Simulation summary

amorphous SiO2 with 4.1 OH per nm², Hf atom (in a molecule with no bond to the surface; bonded to O and 11 C) of intact adsorbed Hf(MeCp)2Me(OMe), coverage 0.69 per nm² by PBEsol ΔSCF on r²SCAN+rVV10 geometries (remark: not checked against measurements; one small patch, and a learned potential made the glass; the surface is metastable, as it has a lower form; less sure for a transition metal in a compound) -> core-level Hf 4f7/2 binding-energy shift (relative to Hf bonded to O and 11 C in gaseous Hf(MeCp)2Me(OMe)) 0.46 eV